| compound | space group | method | E_hull [meV/atom] | atomisation energy per atom [eV atom⁻¹] | D_calc [g/cm3] |
|---|---|---|---|---|---|
| CaTi₂O₅ | Cmcm, no. 63 | DFT-r2SCAN | 74 | 6.54 | 3.56 |